First-principles data

Compound & System & Method & Remark & E$_{TS}$ relative to the gas-phase reactant [eV] \\
\hline
loss of one H atom from adsorbed NH$_3$ to the Ru(0001) surface, leaving NH$_2$* and H*, at a PF$_3$ precoverage of 2.9 per nm² & 1.02 nm² cell & r²SCAN+rVV10//rev-vdW-DF2 & the same calculation in rev-vdW-DF2 missed its lab check on clean surfaces' barriers; any barrier to entering the layer is left out & -0.17 \\
the reaction Ti(N(CH3)2)2Cl2* → Ti(N(CH3)2)Cl2* + N(CH3)2* on Si-terminated C54-TiSi2(111) precovered with 8.8 Cl per nm² & 1.36 nm² cell & rev-vdW-DF2 & this method missed its lab check on clean surfaces' barriers; the surface itself rearranges; counts from the reactant's rearranged layer; the top may be too high, as its layer is in a higher form than the reactant's; the search may have missed a lower arrangement of the layer; may include a further rebuilding of the surface; DFT didn't follow the whole path & 3.18 \\
reaction Ir(MeCp)(cod)* → Ir(MeCp)* + cod* on Ir(211) precovered with 1.1 (MeCp) per nm² & 1.82 nm² cell, cod: 1,5-cyclooctadiene & optB88-vdW//rev-vdW-DF2 & the same calculation in rev-vdW-DF2 missed its lab check on clean surfaces' barriers; DFT didn't follow the whole path & -2.70 \\
reaction AlI3* → AlI2* + I* on Al/Sc-terminated Al3Sc(111) precovered with 2.5 (MeCp) per nm² & 2.03 nm² cell & RPBE//rev-vdW-DF2 & the surface itself rearranges; may include a further rebuilding of the surface & 0.48 \\
IrCl(CO)$_3$* → Ir(CO)$_3$* + Cl* on Si-terminated IrSi(011) (b < a < c) with 19.1 Ir nm⁻² preadsorbed & 1.57 nm² cell & RPBE//rev-vdW-DF2 & - & -1.49 \\
the reaction CH3CHCH2* → CH3CCH2* + H* on Al/Cu-terminated θ-CuAl2(101) & - & RPBE//rev-vdW-DF2 & - & 1.61 \\
dissociation of adsorbed SiH$_2$Cl$_2$ into adsorbed SiH$_2$Cl and Cl on CH$_2$CHCH$_2$-precovered Ni/Si-terminated NiSi(111) (1.7 CH$_2$CHCH$_2$/nm²) & 1.16 nm² cell & r²SCAN+rVV10//rev-vdW-DF2 & the same calculation in rev-vdW-DF2 missed its lab check on clean surfaces' barriers; any barrier to entering the layer is left out; the saddle is mainly another motion than the bond's breaking & -0.44 \\
the reaction Al(CH3)3* → Al(CH3)2* + CH3* on Al/Ir-terminated IrAl(110) precovered with 7.8 Cl per nm² & 1.02 nm² cell & rev-vdW-DF2 & this method missed its lab check on clean surfaces' barriers; the layer rearranges into a higher form than its reference, and a lower one may exist; any barrier to entering the layer is left out; only an estimate, as no saddle converged & -0.51 \\